Calculated properties

dangling bond on a Ge atom back-bonded to two Ge and one Si, near the interface between SiO<sub>2</sub> and unstrained Si<sub>0.25</sub>Ge<sub>0.75</sub>(001), 0.5 Å into the Si0.25Ge0.75 from interface 2, total charge +1, reaction: Ge-H → bare Ge + H in a nearby bond | r²SCAN + harmonic transition-state theory (remark: one path at one site in one model; more than one step, with one saddle converged; a carrier stays in the bands, so the reacting atoms have another charge; only H's modes are counted; no tunnelling; the same calculation in HSE06 missed its lab check) | H/D KIE for the forward step at 125 °C 1.8 | H/D KIE for the forward step at 400 °C 1.6 | k<sub>r</sub>,H/k<sub>r</sub>,D at 125 °C 1.6 | k<sub>r</sub>,H/k<sub>r</sub>,D at 400 °C 1.5
an O vacancy near the interface of SiO2 on Si(001), 0.1 Å into the Si from interface 1, total charge 0, reaction: Si-Si + HCl → Si-Cl + H-Si | r²SCAN + harmonic transition-state theory (remark: one path at one site in one model; only H's modes are counted; no tunnelling; not checked against measurements) | H/D KIE for the forward step at 125 °C 2.3 | H/D KIE for the forward step at 400 °C 1.8 | k<sub>r</sub>,H/k<sub>r</sub>,D at 125 °C 2.7 | k<sub>r</sub>,H/k<sub>r</sub>,D at 400 °C 1.9
near-interface Ge dangling-bond defect backed by one Ge and two Si at SiO<sub>2</sub> on relaxed Si<sub>0.5</sub>Ge<sub>0.5</sub>(001), 1.4 Å into the Si0.5Ge0.5 from interface 1, total charge 0, reaction: Ge-H + H2O → Ge-OH + H2 | r²SCAN + harmonic transition-state theory (remark: one path at one site in one model; only H's modes are counted, with one too many at the saddle; no tunnelling; not checked against measurements) | H/D KIE for the forward step at 125 °C 2.1 | H/D KIE for the forward step at 400 °C 1.3 | k<sub>r</sub>,H/k<sub>r</sub>,D at 125 °C 1.0 | k<sub>r</sub>,H/k<sub>r</sub>,D at 400 °C 1.0
O-vacancy defect close to the HfO<sub>2</sub>-on-GaAs(001) interface (GaAs termination: Ga), 0.1 Å into the GaAs from interface 1, the upper cation-terminated (001) face of GaAs against HfO2, total charge 0, reaction: the O vacancy + H2 → 2 H on its cations | r²SCAN + harmonic transition-state theory (remark: one path at one site in one model; only H's modes are counted; no tunnelling; not checked against measurements) | H/D KIE for the forward step at 125 °C 2.6 | H/D KIE for the forward step at 400 °C 2.2
regular Si–O bond in the interfacial region of HfSiO<sub>4</sub> on Si(001), 0.1 Å into the Si from interface 1, the upper (001) face of Si against HfSiO4, total charge 0, reaction: among the atoms of Si-O + H2O, a step that breaks O-H and forms Si-O and O-H | r²SCAN + harmonic transition-state theory (remark: one path at one site in one model; a more direct path may be much lower; only H's modes are counted; no tunnelling; not checked against measurements) | H/D KIE for the forward step at 125 °C 1.4 | H/D KIE for the forward step at 400 °C 1.4 | k<sub>r</sub>,H/k<sub>r</sub>,D at 125 °C 1.3 | k<sub>r</sub>,H/k<sub>r</sub>,D at 400 °C 1.3
O vacancy close to the Si(001)/Si<sub>4</sub>O<sub>5</sub>N<sub>2</sub> interface, 1.3 Å into the Si from interface 2, total charge 0, reaction: Si-Si + H2 → Si-H + H-Si | r²SCAN + harmonic transition-state theory (remark: one path at one site in one model; only H's modes are counted; no tunnelling; not checked against measurements) | H/D KIE for the forward step at 125 °C 2.6 | H/D KIE for the forward step at 400 °C 2.2 | k<sub>r</sub>,H/k<sub>r</sub>,D at 125 °C 2.5 | k<sub>r</sub>,H/k<sub>r</sub>,D at 400 °C 1.9